Calculations on trigonal RaCoTeO6 (P312, No. 149) with r²SCAN yield a DOS within ~0.4 eV of EF of 0.317 states/eV per atom, a spin polarisation of the electronic states near the Fermi level of -97.85 % and a largest single-site spin moment (m_max) of 0.715 Bohr magnetons.
Calculations on Sb_Pd (10-fold site) in orthorhombic Pd3S (Cmcm, No. 63) (2.08% Sb substitution) with PBEsol (remark: doubtful: the average over energy may be far from the value at the Fermi level itself, and can even change the other way) yield a DOS within ~0.4 eV of EF of 0.529 states/eV per atom.
With r²SCAN, we obtain for a neutral Hf vacancy in a sheet of Hf2TiSe2Te4 (27-atom cell) (remark: doubtful: the average over energy may be far from the value at the Fermi level itself, and can even change the other way) a DOS within ~0.4 eV of EF of 0.247 states/eV per atom.
Calculations on Zn substituting for Pt (site 3 of 4) in Nb2Pt9Al (P4/mmm) (1 in 18) with HSE06 yield a DOS within ~0.4 eV of EF of 0.536 states/eV per atom.
With LDA, we obtain for orthorhombic MoZr3O8 (C222, No. 21) a DOS within ~0.4 eV of EF of 0.304 states/eV per atom, a spin polarisation of the electronic states near the Fermi level of 82.14 % and a largest single-site spin moment (m_max) of 1.456 Bohr magnetons.
With HSE06, we obtain for MgLa4Ag2Zn (C2/m) a DOS within ~0.4 eV of EF of 0.895 states/eV per atom.
Calculations on Ba2In7Al (P-4m2) with HSE06 yield a DOS within ~0.4 eV of EF of 0.245 states/eV per atom.
Calculations on Va_Rh[0] in tetragonal Ti2RhSi2 (P4/mbm, No. 127) (periodic cell with 30 atoms) with r²SCAN yield a DOS within ~0.4 eV of EF of 0.566 states/eV per atom.
With optPBE-vdW, we obtain for hexagonal Hf2Zr7 (P-62m, No. 189) a DOS within ~0.4 eV of EF of 1.174 states/eV per atom.
Calculations on CrMn2Ni (Fm-3m) with r²SCAN (remark: doubtful) yield a DOS within ~0.4 eV of EF of 0.649 states/eV per atom, a spin polarisation of the electronic states near the Fermi level of -7.50 % and a largest single-site spin moment (m_max) of 3.795 Bohr magnetons.
With HSE06, we obtain for monoclinic Zr5NbB3C2 (C2/m, No. 12) a DOS within ~0.4 eV of EF of 0.264 states/eV per atom and a ΔE_mix vs. C2/m Zr5NbC5 and C2/m Zr5NbB5 of -40.64 meV/atom.
Calculations on a neutral Ga vacancy (9-fold site) in YPd6Ga4 (P-6m2) (33-atom cell) with HSE12 yield a DOS within ~0.4 eV of EF of 0.307 states/eV per atom.